Simulation summary

- a 5-layer stack of MoS2 in AbA BcB CaC BcB AbA stacking, sites lettered from the bottom, anions in capitals: DFT-LDA (remark: not checked against measurements) interlayer distance between the facing atomic planes of layers 1 and 2 from the bottom 2.889 Å, interlayer distance between the facing atomic planes of layers 2 and 3 from the bottom 2.898 Å, interlayer distance between the facing atomic planes of layers 3 and 4 from the bottom 2.898 Å, interlayer distance between the facing atomic planes of layers 4 and 5 from the bottom 2.889 Å